reaction IrCp(CO)2* → IrCp(CO)* + CO* on Ir(111) precovered with 1.9 (Cp) per nm², 1.61 nm² cell by r2SCAN+rVV10//rev-vdW-DF2 (remark: the same calculation in rev-vdW-DF2 missed its lab check on clean surfaces' barriers; the layer has a lower arrangement that the search missed) => energy of the transition state relative to the gas-phase reactant -3.50 eV, energy of the transition state less that on the clean surface, both relative to the gas 0.28 eV
elementary step CH₃CH(CH₃)OH* → CH₃CH(CH₂)OH* + H* on Br-covered Mo(110) with 5.3 preadsorbed Br atoms per nm², 1.12 nm² cell by rev-vdW-DF2 (remark: this method missed its lab check on clean surfaces' barriers; any barrier to entering the layer is left out) => energy of the transition state relative to the gas-phase reactant 0.13 eV
reaction N2H4* → 2 NH2* on Ru(0001) precovered with 1.3 cod per nm², 1.59 nm² cell, cod: 1,5-cyclooctadiene by RPBE//rev-vdW-DF2 (remark: any barrier to entering the layer is left out) => energy of the transition state relative to the gas-phase reactant -0.14 eV